Calculated properties

| crystal | symmetry | expt. | method | theoretical energy gap [eV] |
|---|---|---|---|---|
| AlHfBaP3 | No. 63 | - | r2SCANh | 0.2 |
| rock-salt BaS | - | band gap 3.81 eV (NaCl type, single crystal, 2 K, indirect, X conduction band to Γ valence band) | DFT-HSE06 | 3.1 |